Calculated properties

r2SCAN+rVV10 predicts that one H2O molecule in densified amorphous SiO2 (at one cell's bottleneck, in a ring of 10 Si and 10 O atoms, centred 1.53 Å from the nearest atom of the undisturbed glass, closest contact H to O 1.48 Å, at the transition state) (remark: the glass is a bond-switching model; a lower path may be missing) has an overall charge on the molecule by Bader partitioning of -0.03 e, a max. bond length (molecule) of 1.005 Å, a Δr_max of the host atoms of 0.77 Å and a host strain energy of 2.12 eV.
r2SCAN+rVV10 gives one H2 molecule in amorphous SiO_x network with stoichiometry x = 1.5 (represented by Si₄₄O₆₆) (at one cell's lowest site, centred 2.84 Å from the nearest atom of the undisturbed glass, closest contact H to O 2.54 Å, at rest) (remark: the glass is a bond-switching model) an overall charge on the molecule by Bader partitioning of 0.00 e, a bond length r of the molecule of 0.747 Å, a Δr_max of the host atoms of 0.05 Å and a host strain energy of 0.00 eV.